Calculated properties

## amorphous InGaZnO4, O atom (bonded to 2 In and 1 Ga at 1.91 to 2.10 Å), quenched structure 1, no defects
DFT-r2SCAN results
remark: such values missed their lab check; a learned potential made the glass
C_Q(¹⁷O): 4.97 MHz
asymmetry parameter η of the electric field gradient tensor: 0.35

## amorphous ternary oxide containing gallium and zinc in a mole ratio of 2 to 1, O atom (bonded to 2 Ga and 1 Zn; 3.95 Å from the defect) at an O vacancy holding one H (charge +1; as H on metal; the missing O was bonded to 2 Ga and 1 Zn; nearest metals Ga at 1.8 Å, Zn at 2.0 Å, Ga at 2.5 Å, Zn at 3.1 Å and Ga at 3.3 Å)
DFT-r2SCAN results
remark: such values missed their lab check; a learned potential made the glass
C_Q(¹⁷O): 6.09 MHz
asymmetry parameter η of the electric field gradient tensor: 0.42

## amorphous phase of In-Ga-Zn-O with 2:3:1 cation stoichiometry, O atom (bonded to 3 In and 1 Ga at 1.88 to 2.37 Å), quenched structure 2, no defects
DFT-r2SCAN results
remark: such values missed their lab check; a learned potential made the glass
C_Q(¹⁷O): -2.49 MHz
asymmetry parameter η of the electric field gradient tensor: 0.65

## amorphous ternary oxide containing gallium and zinc in a mole ratio of 1 to 2, O atom (bonded to 4 Zn; 3.81 Å from the defect) at interstitial H (charge -1; as a hydroxyl; nearest metals Ga at 2.3 Å, Zn at 2.4 Å, Ga at 2.7 Å, Ga at 2.8 Å and Zn at 2.9 Å)
DFT-r2SCAN results
remark: such values missed their lab check; a learned potential made the glass; metals trap two of the electrons, and in HSE06 such forms are almost never as stable as charge +1
C_Q(¹⁷O): -2.71 MHz
asymmetry parameter η of the electric field gradient tensor: 0.89

## amorphous ternary oxide containing indium and zinc in a mole ratio of 5 to 1, O atom (bonded to 2 In and 2 Zn at 1.95 to 2.16 Å), quenched structure 2, no defects
DFT-r2SCAN results
remark: such values missed their lab check; a learned potential made the glass
C_Q(¹⁷O): -3.53 MHz
asymmetry parameter η of the electric field gradient tensor: 0.70

## amorphous phase of In-Ga-Zn-O with 1:1:2 cation stoichiometry, O atom (bonded to 1 In, 1 Ga and 1 Zn; 2.61 Å from the defect) at interstitial H (charge -1; as a hydroxyl; nearest metals Ga at 2.4 Å, In at 2.6 Å, Zn at 2.9 Å, Ga at 3.1 Å and Ga at 3.3 Å)
DFT-r2SCAN results
remark: such values missed their lab check; a learned potential made the glass; metals trap two of the electrons, and in HSE06 such forms are almost never as stable as charge +1; includes a lasting rearrangement of the glass; the sign means little, as η is near 1
C_Q(¹⁷O): 4.60 MHz
asymmetry parameter η of the electric field gradient tensor: 0.93

## amorphous In-Ga-Zn oxide (In:Ga:Zn = 4:2:3), O atom (bonded to 1 In and 2 Ga; 3.36 Å from the defect) at interstitial H (charge +1; as a hydroxyl; nearest metals Zn at 2.5 Å, In at 2.6 Å, In at 2.9 Å, In at 3.1 Å and Ga at 3.2 Å)
HSE06 on r2SCAN geometries results
remark: such values missed their lab check; a learned potential made the glass
C_Q(¹⁷O): 5.60 MHz

## amorphous In-Ga-Zn oxide (In:Ga:Zn = 10:1:1), O atom (bonded to 2 In and 1 Ga; 3.20 Å from the defect) at interstitial H (charge +1; as a hydroxyl; nearest metals In at 2.6 Å, In at 2.6 Å, In at 3.0 Å, In at 3.1 Å and In at 3.2 Å)
DFT-r2SCAN results
remark: such values missed their lab check; a learned potential made the glass; includes a lasting rearrangement of the glass
C_Q(¹⁷O): 5.35 MHz
asymmetry parameter η of the electric field gradient tensor: 0.49

## amorphous phase of In-Ga-Zn-O with 3:1:1 cation stoichiometry, O atom (bonded to 1 In and 3 Zn; 3.93 Å from the defect) at an O vacancy holding one H (charge -1; as H on metal; the missing O was bonded to 2 In and 1 Zn; nearest metals In at 1.6 Å, In at 2.1 Å, In at 2.2 Å, Zn at 2.6 Å and Zn at 3.1 Å)
LAK on r2SCAN geometries results
remark: such values missed their lab check; a learned potential made the glass; it may ionize in a larger cell; metals trap two of the electrons, and in HSE06 such forms are almost never as stable as charge +1; the sign means little, as η is near 1
C_Q(¹⁷O): 2.30 MHz

## amorphous In-Ga-Zn oxide (In:Ga:Zn = 1:1:4), O atom (bonded to 1 In and 3 Zn; 3.09 Å from the defect) at an O vacancy holding one H (charge +1; as H on metal; the missing O was bonded to 4 Zn; nearest metals Zn at 2.0 Å, Zn at 2.0 Å, Zn at 2.0 Å, Zn at 3.0 Å and Zn at 3.4 Å)
LAK on r2SCAN geometries results
remark: such values missed their lab check; a learned potential made the glass
C_Q(¹⁷O): 2.73 MHz

## amorphous phase of In-Ga-Zn-O with 2:1:2 cation stoichiometry, O atom (bonded to 2 In and 1 Ga at 1.81 to 2.13 Å), quenched structure 4, no defects
LAK on r2SCAN geometries results
remark: such values missed their lab check; a learned potential made the glass
C_Q(¹⁷O): 4.91 MHz

## amorphous In-Ga-Zn oxide (In:Ga:Zn = 2:1:3), O atom (bonded to 2 In and 2 Zn at 1.98 to 2.21 Å) (the higher in coupling of 2 such), defect-free, quenched sample 2
LAK on r2SCAN geometries results
remark: such values missed their lab check; a learned potential made the glass
C_Q(¹⁷O): -1.44 MHz

## amorphous phase of In-Ga-Zn-O with 2:1:1 cation stoichiometry, O atom (bonded to 2 In and 1 Ga; 2.79 Å from the defect) at an O vacancy holding one H (charge +1; as H on metal; the missing O was bonded to 2 In, 1 Ga and 1 Zn; nearest metals In at 2.1 Å, Zn at 2.2 Å, In at 2.2 Å, Ga at 2.5 Å and Zn at 3.0 Å)
HSE06 on r2SCAN geometries results
remark: such values missed their lab check; a learned potential made the glass
C_Q(¹⁷O): 4.33 MHz

## amorphous In-Zn oxide (In:Zn = 1:1), O atom (neighbours Zn at 2.01 Å (which has 4 O), In at 2.07 Å (4 O), In at 2.20 Å (6 O); 2.69 Å from the defect) at an O vacancy (charge +2; the missing O was bonded to 2 In and 2 Zn; nearest metals Zn at 2.1 Å, In at 2.3 Å, In at 2.5 Å, Zn at 3.0 Å and Zn at 3.1 Å)
LAK on r2SCAN geometries results
remark: such values missed their lab check; a learned potential made the glass
C_Q(¹⁷O): -2.35 MHz
asymmetry parameter η of the electric field gradient tensor: 0.10

## amorphous ternary oxide containing indium and gallium in a mole ratio of 3 to 1, O atom (bonded to 4 In; 3.98 Å from the defect) (the higher in coupling of 2 such) at an O vacancy holding two H (charge +2; as one H on metal and a hydroxyl; the missing O was bonded to 1 In and 2 Ga; nearest metals Ga at 1.7 Å, Ga at 2.2 Å, In at 2.4 Å, In at 3.2 Å and Ga at 3.4 Å)
LAK on r2SCAN geometries results
remark: such values missed their lab check; a learned potential made the glass; includes a lasting rearrangement of the glass
C_Q(¹⁷O): 2.73 MHz

## amorphous ternary oxide containing indium and zinc in a mole ratio of 1 to 3, O atom (bonded to 3 In and 2 Zn; to 3 In and 1 Zn without the defect; 3.35 Å from the defect) at an O vacancy (charge 0; the missing O was bonded to 2 In and 2 Zn; nearest metals In at 1.7 Å, Zn at 2.3 Å, In at 2.5 Å, Zn at 2.6 Å and Zn at 3.1 Å)
LAK on r2SCAN geometries results
remark: such values missed their lab check; a learned potential made the glass; it may ionize in a larger cell; includes a lasting rearrangement of the glass
C_Q(¹⁷O): 4.33 MHz

## amorphous phase of In-Ga-Zn-O with 1:3:2 cation stoichiometry, O atom (bonded to 1 In, 1 Ga and 1 Zn; 2.87 Å from the defect) at interstitial H (charge -1; as H on metal; nearest metals Zn at 1.6 Å, In at 2.1 Å, Ga at 2.4 Å, Ga at 3.1 Å and Ga at 3.2 Å)
HSE06 on r2SCAN geometries results
remark: such values missed their lab check; a learned potential made the glass; usually not the lowest form at this charge; includes a lasting rearrangement of the glass
C_Q(¹⁷O): 5.31 MHz

## amorphous ternary oxide containing gallium and zinc in a mole ratio of 5 to 1, O atom (bonded to 3 Ga; 3.60 Å from the defect) at interstitial H (charge +1; as a hydroxyl; nearest metals Ga at 2.5 Å, Ga at 2.5 Å, Zn at 2.6 Å, Zn at 2.9 Å and Ga at 3.1 Å)
HSE06 on r2SCAN geometries results
remark: such values missed their lab check; a learned potential made the glass
C_Q(¹⁷O): 5.43 MHz

## amorphous In2O3, O atom (bonded to 4 In at 2.15 to 2.34 Å), quenched structure 2, no defects
HSE06 on r2SCAN geometries results
remark: such values missed their lab check; a learned potential made the glass
C_Q(¹⁷O): 2.85 MHz

## amorphous In-Ga-Zn oxide (In:Ga:Zn = 3:1:2), O atom (neighbours Ga at 1.84 Å (which has 4 O), Ga at 2.05 Å (5 O), Zn at 2.07 Å (5 O), In at 2.30 Å (4 O); 2.94 Å from the defect) at interstitial H (charge -1; as H on metal; nearest metals In at 1.7 Å, Ga at 2.9 Å, In at 3.0 Å, In at 3.4 Å and In at 3.4 Å)
DFT-r2SCAN results
remark: such values missed their lab check; a learned potential made the glass; usually not the lowest form at this charge
C_Q(¹⁷O): -3.21 MHz
asymmetry parameter η of the electric field gradient tensor: 0.59

## amorphous In-Ga oxide (In:Ga = 1:1), O atom (bonded to 3 Ga at 1.89 to 1.94 Å), defect-free, quenched sample 1
DFT-r2SCAN results
remark: such values missed their lab check; a learned potential made the glass
C_Q(¹⁷O): 6.69 MHz
asymmetry parameter η of the electric field gradient tensor: 0.30

## amorphous ternary oxide containing indium and zinc in a mole ratio of 1 to 2, O atom (bonded to 1 In and 3 Zn; 3.09 Å from the defect) at an O vacancy holding one H (charge -1; as H on metal; the missing O was bonded to 2 In and 2 Zn; nearest metals Zn at 1.9 Å, Zn at 2.0 Å, In at 2.2 Å, In at 2.4 Å and Zn at 3.3 Å)
HSE06 on r2SCAN geometries results
remark: such values missed their lab check; a learned potential made the glass; it may ionize in a larger cell; metals trap two of the electrons, and in HSE06 such forms are almost never as stable as charge +1
C_Q(¹⁷O): 1.71 MHz

## amorphous In-Ga oxide (In:Ga = 1:5), O atom (bonded to 3 Ga at 1.86 to 1.95 Å), defect-free, quenched sample 1
LAK on r2SCAN geometries results
remark: such values missed their lab check; a learned potential made the glass
C_Q(¹⁷O): 5.85 MHz

## amorphous phase of In-Ga-Zn-O with 5:1:3 cation stoichiometry, O atom (bonded to 3 In and 1 Zn; 3.13 Å from the defect) at an O vacancy holding two H (charge 0; as two H on metals; the missing O was bonded to 3 In and 1 Zn; nearest metals In at 1.9 Å, In at 2.5 Å, In at 2.5 Å, Zn at 2.6 Å and In at 3.6 Å)
HSE06 on r2SCAN geometries results
remark: such values missed their lab check; a learned potential made the glass
C_Q(¹⁷O): -1.95 MHz

## amorphous phase of In-Ga-Zn-O with 3:2:1 cation stoichiometry, O atom (bonded to 2 In and 1 Zn; 3.36 Å from the defect) at an O vacancy holding one H (charge -1; as H on metal; the missing O was bonded to 2 In and 2 Ga; nearest metals Ga at 2.0 Å, In at 2.1 Å, In at 2.2 Å, Ga at 2.2 Å and In at 3.5 Å)
LAK on r2SCAN geometries results
remark: such values missed their lab check; a learned potential made the glass; metals trap two of the electrons, and in HSE06 such forms are almost never as stable as charge +1
C_Q(¹⁷O): 4.48 MHz

## amorphous In-Ga oxide (In:Ga = 2:1), O atom (bonded to 2 In and 2 Ga at 1.83 to 2.62 Å), defect-free, quenched sample 1
r2SCAN with semicore states results
remark: such values missed their lab check; a learned potential made the glass
C_Q(¹⁷O): 4.23 MHz

## amorphous In-Ga-Zn oxide (In:Ga:Zn = 4:1:1), O atom (bonded to 2 Ga and 1 Zn at 1.88 to 1.92 Å), defect-free, quenched sample 3
LAK on r2SCAN geometries results
remark: such values missed their lab check; a learned potential made the glass
C_Q(¹⁷O): 3.24 MHz

## amorphous Ga2O3, O atom (neighbours Ga at 1.85 Å (which has 4 O), Ga at 1.89 Å (4 O), Ga at 2.05 Å (5 O); 3.57 Å from the defect) at an O vacancy (charge 0; the missing O was bonded to 2 Ga; nearest metals Ga at 1.3 Å, Ga at 1.6 Å, Ga at 3.0 Å, Ga at 3.5 Å and Ga at 3.7 Å)
LAK on r2SCAN geometries results
remark: such values missed their lab check; a learned potential made the glass; includes a lasting rearrangement of the glass
C_Q(¹⁷O): 5.14 MHz
asymmetry parameter η of the electric field gradient tensor: 0.66

## amorphous Ga-Zn oxide (Ga:Zn = 1:5), O atom (bonded to 1 Ga and 2 Zn; 2.86 Å from the defect) at an O vacancy holding one H (charge +1; as H on metal; the missing O was bonded to 1 Ga and 2 Zn; nearest metals Ga at 1.9 Å, Zn at 2.0 Å, Zn at 2.6 Å, Zn at 2.8 Å and Zn at 2.9 Å)
DFT-r2SCAN results
remark: such values missed their lab check; a learned potential made the glass; includes a lasting rearrangement of the glass
C_Q(¹⁷O): 3.68 MHz
asymmetry parameter η of the electric field gradient tensor: 0.61

## amorphous In-Ga-Zn oxide (In:Ga:Zn = 1:3:6), O atom (bonded to 2 Ga and 1 Zn; 2.86 Å from the defect) at an O vacancy holding two H (charge +2; as one H on metal and a hydroxyl; the missing O was bonded to 1 In, 1 Ga and 1 Zn; nearest metals Ga at 2.1 Å, Zn at 2.5 Å, In at 2.7 Å, Zn at 3.3 Å and Ga at 3.5 Å)
DFT-r2SCAN results
remark: such values missed their lab check; a learned potential made the glass
C_Q(¹⁷O): 4.83 MHz
asymmetry parameter η of the electric field gradient tensor: 0.47